Calculated properties

When a neutral iodine monovacancy (VI) in a sheet of CoTeI (36-atom cell) is calculated with DFT-r2SCAN, the total spin moment ms of the cell is 1 μ_B and the maximum local spin moment is 0.659 μ_B. We ran DD-r²SCANH on an iron-for-platinum substitution (FePt) in Ba4PtO6 [#167] (1 in 4) and found that its total spin moment ms of the cell is 4 μ_B and its maximum local spin moment is 3.847 μ_B. When a lithium-for-cobalt substitution (LiCo) in PdCoO2 delafossite (1 in 7) is calculated with DFT-r2SCAN (remark: doubtful), the total spin moment ms of the cell is 1.015 μ_B. When a tantalum-for-barium substitution (TaBa) in cubic BaFeO3 (1 in 8) is calculated with AM05 (remark: doubtful), the total spin moment ms of the cell is 27.37 μ_B. When a neutral promethium self-interstitial (Pm_i) in hexagonal Pm2O3 (30-atom cell) is calculated with DFT-PBEsol (remark: doubtful; 4f moments left out), the total spin moment ms of the cell is 0.627 μ_B and the maximum local spin moment is 0.181 μ_B. We ran vdW-DF-cx on a gallium-for-gold substitution (GaAu) in Ni3AuC [#221] (1 in 8) (remark: doubtful) and found that its total spin moment ms of the cell is 0.001 μ_B. When Ge substituting for Tl in Li2AgTlCl6 [R3] (1 in 4) is calculated with DFT-r2SCAN, the total spin moment ms of the cell is 1 μ_B and the maximum local spin moment is 0.258 μ_B. When a copper-for-mercury substitution (CuHg) (next to 2 Se and 2 Te) in Cd3Hg2Se4Te [#1] (1 in 6) is calculated with r²SCAN+D3(BJ) (remark: doubtful: the moment doesn't fit the electron count, so bands are partly filled on this k-mesh), the total spin moment ms of the cell is 0.572 μ_B and the maximum local spin moment is 0.141 μ_B.